First-principles data

clean W(110) surface, surface W atom (bonded to 10 W, and to F of the adsorbate; level with the adsorbate-free surface's top heavy atom; one of 4 alike) beside intact adsorbed MoF6, 0.88 nm⁻² coverage by RPBE ΔSCF on r2SCAN+rVV10 geometries (remark: its lab check passed, but had no case like this; partly dissociated, with a bond stretched by over 18%; at best metastable, as a reacted form is lower) => W 4f7/2 BE (vs. E$_{F}$, one-point calibration to experiment) 31.44 eV, W 4f7/2 core-level shift with respect to the substrate line 0.04 eV